Computed values

orthorhombic TaNiGa in Cmcm was studied in r²SCAN, where its maximum distance from Ta to its first-shell neighbors equals 2.928 Å.